Computed values

At the rev-vdW-DF2 level, the dissociation of adsorbed CH2C(O)CHC(CH2)O into adsorbed CH2C(O)CHC(CH)O and H on Mo(111) (remark: this method missed its lab check) shows an activation barrier from the adsorbed reactant of 0.93 eV. According to HSE06 on r²SCAN geometries, an O atom (bonded to 2 In and 1 Zn; 3.39 Å from the defect) at interstitial H (charge +1; as a hydroxyl; nearest metals Zn at 2.6 Å, Zn at 2.6 Å, In at 2.8 Å, In at 2.9 Å and Ga at 3.2 Å) in amorphous InGaZnO4 of low density (5.24 g/cm³) (remark: such values missed their lab check; a learned potential made the glass) has a quadrupole coupling C_Q of ¹⁷O of 5.54 MHz. At the PBEsol level, a single Cu adatom on Ru(0001) with Co in a quarter of its top layer (remark: the added element's arrangement is assumed) shows a distance to the nearest Ru atom (at the easiest hop's saddle) of 2.42 Å, a height above the clean surface's outermost atom (at the easiest hop's saddle) of 1.97 Å, a Bader charge (at the easiest hop's saddle) of 0.06 e and a magnitude of its Hirshfeld spin moment (at the easiest hop's saddle) of 0.01 μB. At the scalar-relativistic LDA level, a pair of neutral Ar and Rh atoms in vacuum (lowest electronic state found, relative to the separate atoms) (remark: not checked against measurements) shows an interaction energy (1.2 Å apart) of 43.57 eV, an interaction energy (1.3 Å apart) of 27.77 eV, an interaction energy (1.4 Å apart) of 17.51 eV, an interaction energy (1.5 Å apart) of 10.81 eV, an interaction energy (1.6 Å apart) of 6.452 eV and an interaction energy (1.8 Å apart) of 1.696 eV. At the r²SCAN+rVV10 level, WF6* on bixbyite In2O3(111) fluorinated with 3.4 bridging F per nm² (coverage 0.56 per nm², intact) (remark: at best metastable, as a reacted form is lower in r2SCAN+rVV10; a bond of the surface opens) shows a deformation energy of the surface of 1.53 eV, a deformation energy of the adsorbate of 3.20 eV, an interaction energy of the deformed adsorbate and surface of -6.39 eV and a nonlocal dispersion term of the adsorption energy of -0.45 eV. According to r²SCAN on r²SCAN+rVV10 geometries, intact adsorbed (3-aminopropyl)triethoxysilane on a-SiO2 (4.1 Si-CH3/nm²) (coverage 0.69 per nm²) (remark: one small patch, and a learned potential made the glass) has a shift of the vacuum level by the adsorbate (relative to the adsorbate-free surface) of -0.23 eV. At the HSE06-D3(BJ)//r²SCAN+rVV10 level, (cyclopentadienyl)tris(dimethylamido)hafnium adsorbed on a full inhibitor layer of trichloro(propyl)silane (bound by Si(nPr)Cl3 + H* → SiC3H7Cl2* + HCl; 2.5 per nm²), less one molecule per cell, on amorphous HfO2 with 6.7 OH per 100 Å² of surface (1.19 nm² cell) (remark: not checked against measurements; one patch of a glass that a learned potential made) shows a molecular adsorption energy (negative if bound) of -1.25 eV. According to rev-vdW-DF2, the reaction SiCl2I* → SiClI* + Cl* on Ni-terminated δ-Ni2Si(100) (axes b < a < c) has a Si-Cl distance in the transition state (breaking bond) of 2.89 Å, a magnitude of the transition state's imaginary frequency (rigid slab) of 78 cm-1, a net Bader charge on the adsorbate in the transition state of -0.16 e and a zero-point correction to the forward barrier of -0.02 eV. At the ωB97M-V//ωB97X-D3(BJ) level, the gas-phase dissociative electron attachment e⁻ + BCl2(SMe) → BCl(SMe)⁻ + Cl (remark: not checked against measurements) shows a thermochemical threshold energy at 0 K of 3.99 eV. At the r²SCAN+rVV10 level, the reaction Ru(dmbd)(CO)3 → Ru(dmbd)(CO)2* + CO* (Ru(dmbd)(CO)3 = tricarbonyl(2,3-dimethylbutadiene)ruthenium) on bare cobalt(0001) (0.84 nm² cell) (remark: not checked against measurements) shows a reaction energy (from the separated reactants to the adsorbed products, with the surface annealed) of -3.27 eV. At the r²SCAN+rVV10 level, a surface N atom (bonded to H and Si, and to Ta of the adsorbate; donating an H bond to N; 0.1 Å above the adsorbate-free surface's top heavy atom) beside the adsorbed product of the step N-H* + Ta(NMe2)5 → N-Ta(NMe2)4* + HNMe2 on β-Si3N4(0001) slab terminated by 6.0 NH2 and 6.0 NH per square nanometer of surface (coverage 0.67 per nm²) (remark: the product may have lower forms) shows a bond length N-H of 1.03 Å, a bond length N-Si of 1.75 Å, a bond length N-Ta (to the adsorbate) of 1.99 Å and a hydrogen-bond length from H to its acceptor (donated to N) of 2.07 Å. According to scalar-relativistic r²SCAN, a pair of neutral Rb and Te atoms in vacuum (lowest electronic state found, classical scattering by the repulsive part of the potential, Rb striking Te at rest, by laboratory energy) (remark: not checked against measurements) has a nuclear stopping cross section (at 167 eV) of 452 eV Å², a nuclear stopping cross section (at 501 eV) of 823 eV Å², a nuclear stopping cross section (at 1670 eV) of 1490 eV Å² and a nuclear stopping cross section (at 5009 eV) of 2340 eV Å². According to harmonic transition-state theory on optB88-vdW//rev-vdW-DF2, the reaction Ir(MeCp)(cod)* + O* → Ir(MeCp)* + cyclo[CH(O)CH2CH2CHCHCH2CH2CH]* on Ir(211) (cod: 1,5-cyclooctadiene) (remark: the same calculation in rev-vdW-DF2 missed its lab check on barriers; a much lower path may exist) has a log10 of the forward rate constant in s⁻¹ (200 °C, per site at unit coverages) of -16.4, a log10 of the forward rate constant in s⁻¹ (300 °C, per site at unit coverages) of -11.0, a log10 of the forward rate constant in s⁻¹ (400 °C, per site at unit coverages) of -7.2 and a log10 of the backward rate constant in s⁻¹ (300 °C, per site at unit coverages) of -16.0. According to RPBE ΔSCF on r²SCAN+rVV10 geometries, a surface Cu atom (bonded to 9 Cu, and to I of the adsorbate; level with the adsorbate-free surface's top heavy atom; one of 4 alike) beside intact adsorbed SiH2I2 on clean (111) surface of copper (coverage 1.14 per nm²) (remark: its lab check passed, but had no case like this; partly dissociated, with a bond stretched by over 18%; at best metastable, as a reacted form is lower) has a core-level Cu 2p3/2 binding energy (from the Fermi level, calibrated to one measured line) of 932.72 eV and a core-level Cu 2p3/2 binding-energy shift (relative to the substrate's own line) of -0.09 eV. According to ωB97M-V/SMD//B3LYP-D4, the aqueous cleavage of the Ge-O bond of Ge(GeH3)3-OH (a cluster model of germanium) by H2O2 (keeping its O-O bond) (3 further explicit waters, etchant at 1 mol/L, associative path) (remark: this method missed its lab check) has an electronic energy of the reactant complex relative to the separated reactants of -39.0 kJ/mol, an electronic energy of the first transition state relative to the separated reactants (Ge-O forms and 2 H transfers) of 45.6 kJ/mol, an electronic energy of the intermediate relative to the separated reactants (adduct) of 44.5 kJ/mol, an electronic energy of the second transition state relative to the separated reactants (Ge-O breaks and 2 H transfers) of 45.1 kJ/mol and an electronic energy of the product complex relative to the separated reactants of -42.4 kJ/mol. At the LAK on r²SCAN geometries level, a Zn atom (bonded to 4 O; 2.88 Å from the defect) at an O vacancy holding two H (charge +2; as one H on metal and a hydroxyl; the missing O was bonded to 2 In, 1 Ga and 1 Zn; nearest metals In at 2.0 Å, In at 2.2 Å, Ga at 2.2 Å, Zn at 2.9 Å and Ga at 3.4 Å) in a-In–Ga–Zn–O with cation ratio In:Ga:Zn = 3:1:2 (remark: such values missed their lab check; a learned potential made the glass) shows a quadrupole coupling C_Q of ⁶⁷Zn of -30.0 MHz. According to r2SCAN, Al at the coincidence interface of Cu(111) with Mo(110) (most stable site, one solute atom per 1.11 nm², matched at 10:8 surface cells, rotated by 5.3°, Mo strained by 0.3% and -1.7%) (remark: an idealized interface, with no sites tried inside the Mo) has a shortest Al-Cu distance from the solute of 2.50 Å, a shortest Al-Mo distance from the solute of 2.68 Å, a Bader charge of the Al solute of 1.57 e and a Voronoi volume of the Al solute of 12.7 Å³. At the LC-ωPBE-D3(BJ)/SMD//B3LYP-D4 level, aqueous Si–Si hydrolysis of the silicon model cluster Si(OH)3–SiH3 (no further explicit waters, etchant at 1 mol/L, direct path with no adduct) (remark: this method missed its lab check) shows a Gibbs energy of the reactant complex relative to the separated reactants (25 °C) of 8.4 kJ/mol, a Gibbs energy of the transition state relative to the separated reactants (Si-O forms, Si-Si breaks and H transfer, 25 °C) of 163.8 kJ/mol and a Gibbs energy of the product complex relative to the separated reactants (25 °C) of -88.9 kJ/mol. According to HSE06, the Au_Si–C_Si complex in diamond cubic Si (charge 0, spin 1/2, about Cs symmetry, nucleus: Si with 3 Si at 2.35 Å and 1 Au at 2.52 Å, with the most spin) has a net spin on the atom (in its Voronoi cell) of 0.280 electrons, a net s spin on the atom (in its PAW sphere) of 0.022 electrons and a net p spin on the atom (in its PAW sphere) of 0.105 electrons. According to r²SCAN+rVV10//rev-vdW-DF2, Ti(CH3)Cp adsorbed on Al-terminated Al3Ti(110) (remark: the same calculation in rev-vdW-DF2 missed its lab check) has a formation energy (against Ti(s), CH4(g) and H2(g)) of 5.17 eV. At the RPBE//rev-vdW-DF2 level, the dissociation of adsorbed CH3CH2CH3 into adsorbed CH3CH2CH2 and H on Rh(111) shows an energy of the transition state relative to the gas-phase reactant of 1.15 eV. According to r2SCAN, an Co atom inserted into amorphous InGaZnO4 (charge +2, mean over cells) (remark: a learned potential made the glass; an electronic state is unsure) has a Bader charge of Co (at the transition state of migration) of 1.26 e, a net spin moment (at the transition state of migration) of 3 μB, a distance from Co to its nearest atom (at the transition state of migration) of 1.87 Å and a strain energy of the glass (at the transition state of migration) of 3.52 eV. At the PBEsol on r²SCAN+rVV10 geometries level, SrTiO3 perovskite with 2 Nd on Sr sites and 1 strontium vacancy per 4 f.u. (lowest arrangement found, stress-free, space group Cm, pseudocubic axes a ≤ b ≤ c) (remark: this method missed its lab check) shows an optical permittivity along a of 6.38, an optical permittivity along b of 6.34 and an optical permittivity along c of 6.29. According to ωB97X-D3(BJ), gaseous Ir(CO)3 (name: tricarbonyliridium) has a shortest Ir-C distance (center to ligand) of 1.863 Å, a longest Ir-C distance (center to ligand) of 1.936 Å, a smallest C-Ir-C angle of 98 degrees and a largest C-Ir-C angle of 164 degrees.